Computed values

formula & system & theory & enthalpy of mixing from the two-dimensional end members SbVSe4 and SbVTe4 of the same structure type [meV atom⁻¹] \\
\hline
SbVTe2Se2 & sheet & SevenNet-0 (machine-learned potential) & -4.563 \\
SbVTe3Se & sheet & SevenNet-0 (machine-learned potential) & -10.84 \\